Simulation summary

[vdW-DF-C09] trigonal BaHfV2O8 (P-3m1): formation energy from the elements = -3.1 eV atom⁻¹
[HSE06+D3(BJ)] C10F22 (P-1): mean atomic volume = 12 Å³/atom
[r2SCAN+rVV10] trigonal W2SnTe4Se2 (P3m1): formation energy from the elements = -0.1 eV atom⁻¹
[HSE06+D3(BJ)] monoclinic C4O6 (P21/c) (remark: doubtful): hole effective mass mh* harmonically averaged over directions = 4.694 m₀